Compound & System & Method & Remark & Result \\
\hline
bare NiAl(110) slab & reaction Hf(NMe2)4 → Hf(NMe2)3* + NMe2* (Hf(NMe2)4 = tetrakis(dimethylamido)hafnium) at a full inhibitor layer of butanethiol (bound by BuSH → C4H9S* + ½ H2; 6.5 per nm²), 0.92 nm² cell, gas at 10 Pa & transition-state theory on r2SCAN+rVV10 & not checked against measurements; a surface atom is drawn up, over an unknown barrier; an inhibitor lifts off the surface, over an unknown barrier; an unconfirmed saddle; crowded by its periodic images; includes a rearrangement of the surface; with estimated vibrations & log10(ν / s⁻¹) of the reaction out of the adsorbed state at 250 °C 8.5; lg(k/s⁻¹) for the reaction starting from the adsorbed state, 250 °C -13.8 \\
bare Cu(111) & reaction Ru(tmm)(CO)3 → Ru(tmm)(CO)2* + CO* (Ru(tmm)(CO)3 = tricarbonyl(trimethylenemethane)ruthenium) at a full inhibitor layer of benzenethiol (bound by PhSH → C6H5S* + ½ H2; 5.4 per nm²), 1.48 nm² cell, gas at 10 Pa & transition-state theory on r2SCAN+rVV10 & not checked against measurements; a surface atom is drawn up, over an unknown barrier; from a constrained structure, not a true saddle; with estimated vibrations & log10(ν / s⁻¹) of the reaction out of the adsorbed state at 250 °C 12.6; lg(k/s⁻¹) for the reaction starting from the adsorbed state, 250 °C -17.9; decadic logarithm of the reaction probability per incident molecule at 250 °C -32.7 \\
a-SiO$_2$ (4.1 OH/nm²) & reaction O-H* + CoCp(CO)2 → O-Co(CO)2* + CpH (CoCp(CO)2 = dicarbonyl(cyclopentadienyl)cobalt) at a full inhibitor layer of acetic acid (bound by AcOH + OH* → C2H3O2* + H2O; 3.4 per nm²), less one molecule per cell,, 1.45 nm² cell, gas at 10 Pa & transition-state theory on r2SCAN+rVV10 & not checked against measurements; one patch of a glass that a learned potential made; the slab has a lower form; with estimated vibrations & log10(ν / s⁻¹) of the reaction out of the adsorbed state at 250 °C 12.8; lg(k/s⁻¹) for the reaction starting from the adsorbed state, 250 °C -7.4 \\
W (110), bare & reaction Hf(OiPr)4 → Hf(OiPr)3* + OiPr* (Hf(OiPr)4 = tetraisopropoxohafnium) at a full inhibitor layer of aniline (bound by aniline → C6H6N* + ½ H2; 2.7 per nm²), 1.48 nm² cell, gas at 10 Pa & transition-state theory on r2SCAN+rVV10 & not checked against measurements; with estimated vibrations & log10(ν / s⁻¹) of the reaction out of the adsorbed state at 250 °C 10.3; lg(k/s⁻¹) for the reaction starting from the adsorbed state, 250 °C -2.4 \\
amorphous Al2O3 with 7.2 OH per nm² & reaction WF6 → WF5* + F* at a full inhibitor layer of (dimethylamino)trimethylsilane (bound by SiMe3(NMe2) + H* → SiC3H9* + C2H7N; 2.7 per nm²), 1.11 nm² cell, gas at 10 Pa & transition-state theory on r2SCAN+rVV10 & not checked against measurements; one patch of a glass that a learned potential made; the slab has a lower form; with estimated vibrations & log10(ν / s⁻¹) of the reaction out of the adsorbed state at 400 °C 10.7; lg(k/s⁻¹) for the reaction starting from the adsorbed state, 400 °C 1.5 \\
Si(100)-(2×1), with one NH2 and one H on each dimer, and every NH2 on the same side of the row & reaction Si-H* + HfCl4 → Si-HfCl3* + HCl, 1.18 nm² cell, gas at 10 Pa & transition-state theory on r2SCAN+rVV10 & this method missed its lab check on sticking probabilities; with estimated vibrations & log10(ν / s⁻¹) of the reaction out of the adsorbed state at 250 °C 14.5; lg(k/s⁻¹) for the reaction starting from the adsorbed state, 250 °C -7.0 \\
Ru (0001), bare & reaction Ru(tmm)(CO)3 → C7H5O3Ru* + H* (by C-H scission; Ru(tmm)(CO)3 = tricarbonyl(trimethylenemethane)ruthenium) at a full inhibitor layer of (dimethylamino)dimethyl(octyl)silane (bound by SiMe2(nOct)(NMe2) → SiC12H28N* + ½ H2; 1.9 per nm²), 1.57 nm² cell, gas at 10 Pa & transition-state theory on r2SCAN+rVV10 & not checked against measurements; an unconfirmed saddle; with estimated vibrations & log10(ν / s⁻¹) of the reaction out of the adsorbed state at 250 °C 12.5; lg(k/s⁻¹) for the reaction starting from the adsorbed state, 250 °C 5.2 \\
a-InGaZnO$_4$ (6.9 OH/nm²) & reaction Hf(NEtMe)4 → Hf(NEtMe)3* + NEtMe* (Hf(NEtMe)4 = tetrakis(ethylmethylamido)hafnium), 2.33 nm² cell, gas at 10 Pa & transition-state theory on r2SCAN+rVV10 & this method missed its lab check on sticking probabilities; a higher saddle may lie on the way; a lower path may exist; includes a rearrangement of the surface; one patch of a glass that a learned potential made; the adsorbed molecule has a nearly broken bond; the slab has a lower form; with estimated vibrations & log10(ν / s⁻¹) of the reaction out of the adsorbed state at 250 °C 12.8; lg(k/s⁻¹) for the reaction starting from the adsorbed state, 250 °C 2.2 \\
a-HfO$_2$ (6.7 OH/nm²) & reaction O-H* + Hf(NMe2)4 → O-Hf(NMe2)3* + HNMe2 (Hf(NMe2)4 = tetrakis(dimethylamido)hafnium) at a full inhibitor layer of p-toluidine (bound by toluidine + OH* → C7H8N* + H2O; 4.2 per nm²), 1.19 nm² cell, gas at 10 Pa & transition-state theory on r2SCAN+rVV10 & not checked against measurements; from a constrained structure, not a true saddle; one patch of a glass that a learned potential made; with estimated vibrations & log10(ν / s⁻¹) of the reaction out of the adsorbed state at 250 °C 9.9; lg(k/s⁻¹) for the reaction starting from the adsorbed state, 250 °C -46.1 \\
β-Si3N4(0001) with 6.0 OH and 6.0 NH per nm², carrying the product of Ru(chd)(CO)3 → Ru(chd)(CO)2* + CO & reaction Ru(chd)(CO)2* + H2 → RuH(CO)2(chd·H)* (and then RuC8H10O2 leaves to the gas), 1.50 nm² cell, gas at 10 Pa & transition-state theory on r2SCAN+rVV10 & not checked against measurements; a higher saddle may lie on the way; a lower path may exist; an unconfirmed saddle; the adsorbed and transition states count from slightly different forms of the surface; the reference surface relaxed to a lower form; the saddle may be that of another motion; the slab has a lower form; with estimated vibrations & log10(ν / s⁻¹) of the reaction out of the adsorbed state at 250 °C 11.0; lg(k/s⁻¹) for the reaction starting from the adsorbed state, 250 °C 1.3 \\
a-WO$_3$ with 4.1 OH/nm² (W native oxide model) & reaction [C2H3O2]* + MoCl5 → Cl* + [C2H3O2]MoCl4 at a full inhibitor layer of acetic acid (bound by AcOH + OH* → C2H3O2* + H2O; 3.4 per nm²), 1.46 nm² cell, gas at 10 Pa & transition-state theory on r2SCAN+rVV10 & not checked against measurements; from a constrained structure, not a true saddle; one patch of a glass that a learned potential made; with estimated vibrations & log10(ν / s⁻¹) of the reaction out of the adsorbed state at 400 °C 13.2; lg(k/s⁻¹) for the reaction starting from the adsorbed state, 400 °C -0.7 \\
bare Co(0001) & reaction Ru(acac)2(CO)2 → Ru(acac)2(CO)* + CO* (Ru(acac)2(CO)2 = bis(acetylacetonato)dicarbonylruthenium), 1.47 nm² cell, gas at 10 Pa & transition-state theory on r2SCAN+rVV10 & this method missed its lab check on sticking probabilities; crowded by its periodic images; the adsorbed molecule has a nearly broken bond; with estimated vibrations & log10(ν / s⁻¹) of the reaction out of the adsorbed state at 250 °C 13.9; lg(k/s⁻¹) for the reaction starting from the adsorbed state, 250 °C 3.2 \\